Calculations on Cu2Se2SiTe2Zn [#5] with r2SCAN yield a bulk modulus of 63 GPa.
Calculations on ZnBe3Se4 [I-42m] with r2SCAN yield a bulk modulus of 76 GPa.
Calculations on F2OSn2 [#12] with r²SCAN+rVV10 yield a bulk modulus of 26 GPa.
With r2SCAN, we obtain for In7Ir2La [#139] a bulk modulus of 83 GPa.
Calculations on LaPd6Sn4 [P-6m2] with PBEsol yield a bulk modulus of 132 GPa.
Calculations on Ag5IrSc6 [#65] with r2SCAN yield a bulk modulus of 97 GPa.
With r²SCAN+U, we obtain for GeO6V2 [#2] a bulk modulus of 153 GPa.
With r²SCAN+rVV10, we obtain for Bi3Ca2Cd2 [#12] a bulk modulus of 38 GPa.